InGaZnO₄ in the amorphous phase, O atom (bonded to 1 In, 1 Ga and 1 Zn; 3.60 Å from the defect) at interstitial H (charge -1; as a hydroxyl; nearest metals Zn at 2.3 Å, Ga at 2.5 Å, Zn at 2.8 Å, Ga at 2.9 Å and Ga at 3.2 Å); r2SCAN (remark: not checked against measurements; a learned potential made the glass; it may ionize in a larger cell; metals trap two of the electrons, and in HSE06 such forms are almost never as stable as charge +1; includes a lasting rearrangement of the glass; without the cell's charged background, about 0.2 eV higher per unit of positive charge; with the core hole its sign may differ); initial-state oxygen 1s core-electron binding energy minus its mean value in the film without defects -0.18 eV; initial-state O 1s core-level shift (CLS) from the same atom's binding energy in the pristine structure -0.19 eV